DFT results

Calculations on Na3AuO (Pm-3m) with PBEsol+D3(BJ) yield a heat of formation of -0.81 eV per atom.
Calculations on ZrSn2Se6 (P-3m1) (on the lattice of ZrPt2Se6) with HSE06+D3(BJ) yield a calculated band gap of 0.00 eV.
With SevenNet-l3i5 (machine-learned potential), we obtain for CdZrNi2 (P4/mmm) (remark: without LO-TO splitting) an ω_max(Γ) of 172 1/cm.
With r²SCAN, we obtain for monoclinic ordered Y₃Al₀.₅Ga₀.₅Se₂ (C2/m) a lattice parameter a of 7.083 Å, a unit cell dimension b of 12.76 Å, a lattice parameter c of 7.091 Å, a calculated density of 5.259 g/cm³, an average nearest-neighbor distance ⟨dNN⟩ of 2.900 Å and an angle between the a and c axes of the conventional cell of 111.2 degrees.
Calculations on Rb₂AgInCl₆ double perovskite with HSE06 yield a calculated band gap of 2.37 eV.
With PBEsol+D3, we obtain for cubic CsNa₂As (Fm3̄m) a lowest zone-centre optic mode frequency (negative when imaginary) of 59.96 1/cm.
Calculations on CdHgSe2 (Cm) (-0.75% biaxial strain in the (001) plane) with PBEsol+D3(BJ) yield a calculated band gap of 0.00 eV.
With SevenNet-l3i5 (machine-learned potential), we obtain for MgY2S3 (P-3m1) a lowest zone-centre optic mode frequency (negative when imaginary) of 102.2 1/cm.
Calculations on orthorhombic Rb₃InP₂ (Ibam) with MACE-MPA-0 (machine-learned potential) yield a lowest zone-centre optic mode frequency (negative when imaginary) of 29.63 1/cm.
With rVV10, we obtain for NaSnI3 (Cmc21) a lowest zone-centre optic mode frequency (negative when imaginary) of 24.36 1/cm.
Calculations on RbKNaRhH6 (P3m1) with rev-vdW-DF2 yield a calculated band gap of 2.78 eV.
Calculations on triclinic ordered Cd₀.₂₅Hg₀.₂₅Zn₀.₅Se₀.₇₅Te₀.₂₅ (P1) with r²SCAN yield a me* of 0.08 mₑ.
With HSE06+D3(BJ), we obtain for tetragonal ordered Au₂Te₀.₅Se₀.₅ (P4mm) (remark: doubtful: it includes the strain energy of another functional's geometry) a heat of formation of 0.10 eV per atom.
Calculations on Na2HgSiS2Se2 (Fmm2) with r²SCAN-L yield a calculated Eg (direct) of 1.402 eV.
With Stillinger-Weber (force field), we obtain for trigonal ordered Hg₀.₂₅Zn₀.₇₅S₀.₇₅Te₀.₂₅ (P3m1) a lowest zone-centre optic mode frequency (negative when imaginary) of 49.36 1/cm.
With PBEsol, we obtain for monoclinic RbLiZnS₂ (C2/c) (+3% equibiaxial strain in (100)) a total energy per atom referenced to zero strain of 6.982 meV/atom and an average in-plane stress (σxx + σyy)/2 (tensile > 0) of 1.665 GPa.